{"compound": "CaMn2F6", "space_group": "C2/c, #15", "method": "r²SCAN+U", "largest atomic moment [μB]": 4.23, "magnetisation [T]": 0.00, "lead of parallel spins over the best other order [meV per magnetic atom]": -10}
{"compound": "Fe19Ga9O40", "space_group": "C2, #5", "method": "r²SCAN+U", "formation energy [eV/atom]": -1.81}
{"compound": "Cs4BiCu6SbF22", "space_group": "P1, #1", "method": "r²SCAN+U", "formation energy [eV/atom]": -2.33}
{"compound": "Ni2MoO5", "space_group": "P-1, #2", "method": "r²SCAN+U", "density [g/cm³]": 5.82, "energy above competing phases [meV/atom]": 43, "states at Fermi level [per eV per atom]": 0.04}
{"compound": "MnGeO2(BO3)", "space_group": "P21/c, #14", "method": "r²SCAN+U", "largest atomic moment [μB]": 3.41, "magnetisation [T]": 0.64, "lead of parallel spins over the best other order [meV per magnetic atom]": 1}
{"compound": "Fe2HfSe4", "space_group": "C2/m, #12", "method": "r²SCAN+U+rVV10", "volume [Å³/atom]": 23.9}
{"compound": "Y2RuO5", "space_group": "Pnma", "method": "r²SCAN", "largest atomic moment [μB]": 1.08, "magnetisation [T]": 0.00, "lead of parallel spins over the best other order [meV per magnetic atom]": -58}
{"compound": "ScNb2Pd", "space_group": "F-43m, #216", "method": "r²SCAN", "formation energy [eV/atom]": -0.10}
{"compound": "LiMoSiO4", "space_group": "Pnma, #62", "method": "r²SCAN+U", "calculated band gap [eV]": 3.91}
{"compound": "Sn2C", "space_group": "P-3m1, #164", "method": "r²SCAN", "calculated band gap [eV]": 0.00}
{"compound": "Na2FeN2", "space_group": "Ibam", "method": "GGA-PBEsol", "shear modulus [GPa]": 34, "Young's modulus [GPa]": 87}
{"compound": "Ni5B3", "space_group": "P4/ncc", "method": "r²SCAN", "volume [Å³/atom]": 8.4}
{"compound": "CuMnRh2O5", "space_group": "P-6m2, #187", "method": "r²SCAN+U", "density [g/cm³]": 6.65, "energy above competing phases [meV/atom]": 52}
{"compound": "Y2TiSnO6", "space_group": "P21/m, #11", "method": "r²SCAN+rVV10", "formation energy [eV/atom]": -3.31}
{"compound": "PtWCl6", "space_group": "Pmmm", "method": "r²SCAN+rVV10", "volume [Å³/atom]": 26.9}
{"compound": "Co2VGa", "space_group": "Fm-3m", "system": "double counting: fixed, kelvin: 600", "method": "PBEsol+DMFT at 600 K with a fixed double counting, paramagnetic", "paramagnet's gap by DMFT [eV]": 0.0, "mass enhancement by DMFT": 2.00, "electronic heat capacity coefficient γ by DMFT, per formula unit [mJ/(mol K²)]": 38.2, "lasting local moment by DMFT [μB]": 0.60, "instantaneous local moment by DMFT [μB]": 1.83}
{"compound": "TiVOsAl", "space_group": "F-43m, #216", "method": "r²SCAN", "volume [Å³/atom]": 14.5}
{"compound": "Tc2MnB (041)", "space_group": "Cmcm, #63", "method": "r²SCAN", "surface energy [J/m2]": 2.60}
{"compound": "RhIr2S4", "space_group": "Fd-3m, #227", "method": "HSE", "calculated least direct gap [eV]": 0.80}
{"compound": "Li3Hf2Cu3", "space_group": "P4/mmm, #123", "method": "r²SCAN", "largest atomic moment [μB]": 0.22, "magnetisation [T]": 0.10, "size of the spin polarisation at Fermi level [%]": 11, "lead of parallel spins over the best other order [meV per magnetic atom]": 4}
{"compound": "MgAl2(CN2)4 (10-10)", "space_group": "R-3m, #166", "method": "r²SCAN+rVV10", "surface energy [J/m2]": 0.72}
{"compound": "Y2FeS5", "space_group": "P21/c", "method": "HSE06+D3", "calculated band gap [eV]": 1.56}
{"compound": "Hf3C2N", "space_group": "P-3m1", "method": "r²SCAN", "shear modulus [GPa]": 202, "Young's modulus [GPa]": 479}
{"compound": "MnFeN2", "space_group": "P-4m2", "system": "double counting: fixed, bands: r2scan, kelvin: 600", "method": "r²SCAN+DMFT at 600 K with a fixed double counting, paramagnetic", "paramagnet's gap by DMFT [eV]": 0.0, "paramagnet's largest lasting local moment along one axis by DMFT [μB]": 0.62, "largest instantaneous local moment along one axis by DMFT [μB]": 1.98}
{"compound": "Au2Se", "space_group": "P4/nmm", "method": "r²SCAN+rVV10", "volume [Å³/atom]": 24.0}
{"compound": "AgCo2O4", "space_group": "C2/m", "method": "r²SCAN+U", "calculated least direct gap [eV]": 1.05}
{"compound": "TiNi (nickel titanium)", "space_group": "P2/m, #10", "system": "no spin", "experiment": "TiNi (austenite, Pm-3m): density 6.45 g/cm³ (typical value for wire)", "method": "r²SCAN", "density [g/cm³]": 6.69, "states at Fermi level [per eV per atom]": 1.119}
{"compound": "HfTc3O8", "space_group": "Cm, #8", "method": "r²SCAN", "volume [Å³/atom]": 11.4}
{"compound": "FrDy2AlO5", "space_group": "P21/c, #14", "method": "r²SCAN+rVV10", "density [g/cm³]": 7.02, "energy above competing phases [meV/atom]": 75}
{"compound": "ordered AlAs0.5P0.5", "space_group": "P-4m2, #115", "method": "HSE", "calculated least direct gap [eV]": 2.12}
{"compound": "BiCd3Br3", "space_group": "Pm, #6", "method": "r²SCAN+rVV10", "magnetic moment [μB/atom]": 0.00}
{"compound": "MgSi2B12", "space_group": "Cmc21", "method": "r²SCAN", "shear modulus [GPa]": 143, "Young's modulus [GPa]": 337}